crystal  space group  system  method  remark  result
monoclinic (P21/c) Hf0.5Zr0.5O2 with Ge on 6.25% of the cation sites  -  clamped to the polar phase's (111) plane at 0% biaxial strain, in its own lowest orientation, one quasi-random Hf15Zr15Ge2O64 cell  r²SCAN+rVV10  the monoclinic phase is strongly distorted  effective coordination number of Ge 5.5; mean bond length of Ge 1.920 Å; effective coordination number of Hf 6.2; mean bond length of Hf 2.117 Å; effective coordination number of Zr 6.1; mean bond length of Zr 2.119 Å
LiRuSn₄  I4/mcm  r2SCAN structure  r²SCAN + spin-orbit coupling  -  product ρλ of resistivity and mean free path (constant mean free path, along a) 30.3 ×10⁻¹⁶ Ω m²; product ρλ of resistivity and mean free path (constant mean free path, along c) 13.5 ×10⁻¹⁶ Ω m²; product ρλ of resistivity and mean free path (constant mean free path, from the conductivity's mean over directions) 21.4 ×10⁻¹⁶ Ω m²